Formula  Space group  System  Functional  Remark  Magnetic moment [μB/atom]
CoNa4O5Sb  Cmcm, orthorhombic  -  r2SCAN  -  0.4
B4CoFe3  Pm, monoclinic  -  r2SCAN+rVV10  -  0.7
Ru2Co2Cu3Al7  P4mm  +1.6% biaxial strain in the (001) plane  PBE  -  0.0
Au2Ni5  C2/m, monoclinic  under biaxial strain of -1% in the (001) plane  PBEsol  -  0.4
Cu2SiO4  I-42m  -  PBEsol  not the ground state  0.0
LaO7RbV2  P4/mmm, tetragonal  -  PBE+U  -  0.0
CoCuO8Rh4  F-43m, cubic  -2.25% strain along [001], no Poisson relaxation  PBEsol  -  0.2
Mg3MnO6Zn2  P3m1, trigonal  P3m1 chemical order, 12% hetero-pairs  HSE06  -  0.4